* AlH3Cl on the Al/Co-terminated (110) surface of CoAl: rev-vdW-DF2 nearest-neighbour Al_ads–Co_surf distance 2.46 Å, d_min(Al_ads-Al_surf) 2.80 Å, nearest-neighbour Cl_ads–Al_surf distance 2.55 Å, nearest-neighbour H_ads–Co_surf distance 1.53 Å, Al-Cl bond length of the adsorbed species 2.27 Å, r_max(Al–H), adsorbate-internal bonds 1.96 Å